First-principles data

HSEsol run on orthorhombic CuAgO in Cmcm (remark: doubtful: the cell and its end members may not have kept one structure) finished: mixing energy relative to Cu2O and Ag2O in the Cmcm structure = -67.36 meV per atom
r2SCAN+rVV10 run on rhombohedral ordered In0.6Al0.4P0.8Sb0.2 in R3m finished: heat of formation = -0.37 eV atom⁻¹